- LiCa3Al6O12 (space group Cmm2): DFT (r2SCAN) net magnetic moment μ 0.00 Bohr magnetons per atom
- Ca2Cu3Zn8Al6 (space group P-1): DFT (r2SCAN) net magnetic moment μ 0.00 Bohr magnetons per atom
- AlSbSe (space group Pm): r2SCAN+rVV10 net magnetic moment μ 0.00 Bohr magnetons per atom
- Ni(BrO3)2 (space group #205): r2SCAN+U (remark: the magnetic order is undecided) net magnetic moment μ 0.22 Bohr magnetons per atom
- W(TeO3)3 (space group #173): r2SCAN+rVV10 net magnetic moment μ 0.00 Bohr magnetons per atom
- ordered Ge0.25Si0.75S2 (space group #81): r2SCAN+rVV10 net magnetic moment μ 0.00 Bohr magnetons per atom
- NaCa3Gd4Ti3Ta4NbO28 (space group #10): DFT (r2SCAN) net magnetic moment μ 0.00 Bohr magnetons per atom
- DyCuAl3 (space group #107): DFT (r2SCAN) (remark: 4f moments left out) net magnetic moment μ 0.00 Bohr magnetons per atom
- Y3BiTe2 (space group #71): r2SCAN+rVV10 net magnetic moment μ 0.00 Bohr magnetons per atom
- Mn5Fe3Si16 (space group #8): DFT (r2SCAN) net magnetic moment μ 0.00 Bohr magnetons per atom
- Rb2Te2 (space group #55): r2SCAN+rVV10 net magnetic moment μ 0.00 Bohr magnetons per atom
- CuGeSbTeSe2 (space group R3m): hybrid DFT (HSE06) net magnetic moment μ 0.00 Bohr magnetons per atom
- Ba13La2Ti16O48 (space group #160): DFT (r2SCAN) net magnetic moment μ 0.00 Bohr magnetons per atom
- Y2MgZrS6 (space group #14): r2SCAN+rVV10 net magnetic moment μ 0.00 Bohr magnetons per atom
- DyCoO3 (space group R-3c): DFT (r2SCAN) (remark: 4f moments left out) net magnetic moment μ 0.00 Bohr magnetons per atom
- Ba2Zn2BrF7 (space group #11): DFT (r2SCAN) net magnetic moment μ 0.00 Bohr magnetons per atom
- La2YC2 (space group #164): DFT (r2SCAN) net magnetic moment μ 0.00 Bohr magnetons per atom
- AlB2 (space group P6/mmm): DFT (PBEsol) net magnetic moment μ 0.00 Bohr magnetons per atom
- PbGe5O12 (space group #162): DFT (r2SCAN) net magnetic moment μ 0.00 Bohr magnetons per atom
- Bi2HfO4S (space group #14): r2SCAN+rVV10 net magnetic moment μ 0.00 Bohr magnetons per atom
- Co4PtGa5 (space group #166): DFT (r2SCAN) net magnetic moment μ 0.16 Bohr magnetons per atom
- KInSb4 (space group Pnma): HSEsol net magnetic moment μ 0.00 Bohr magnetons per atom
- Cu2In2Te3S (space group #5): r2SCAN+rVV10 net magnetic moment μ 0.00 Bohr magnetons per atom
- Hg2TaNbO6 (space group #143): hybrid DFT (HSE06) net magnetic moment μ 0.00 Bohr magnetons per atom
- Fe5RhO9 (space group #158): DFT (r2SCAN) net magnetic moment μ 0.00 Bohr magnetons per atom
- Na4TeBr2 (space group Cmmm): DFT (r2SCAN) net magnetic moment μ 0.00 Bohr magnetons per atom
- HfZr2Pd (space group #129): DFT (r2SCAN) net magnetic moment μ 0.00 Bohr magnetons per atom
- TaW3 (space group #74): DFT (r2SCAN) net magnetic moment μ 0.00 Bohr magnetons per atom
- Ca11Bi2O11 (space group #12): rev-vdW-DF2 net magnetic moment μ 0.00 Bohr magnetons per atom
- Hf2ReRh (space group #225): DFT (r2SCAN) net magnetic moment μ 0.00 Bohr magnetons per atom
- TiNb2SbTe6 (space group #42): r2SCAN+rVV10 net magnetic moment μ 0.00 Bohr magnetons per atom
- Ag2CdSiTe4 (space group #7): HSE06+D3 net magnetic moment μ 0.00 Bohr magnetons per atom